[ωB97M-V//ωB97X-D3(BJ)] gaseous ZnEt2(NH3), name: amminediethylzinc (remark: more diffuse functions might bind the anion more; the ion is at best metastable): proportion of Zn 4s character in the extra electron's orbital at the fragmented anion geometry = 27 %, proportion of C 2p character in the extra electron's orbital at the fragmented anion geometry = 12 %, proportion of C 2s character in the extra electron's orbital at the fragmented anion geometry = 7 %, fraction of the fragmented anion's excess-electron orbital lying outside the occupied free-atom shells = 51 %, rms radius of the added electron's orbital after fragmentation of the anion = 3.0 Å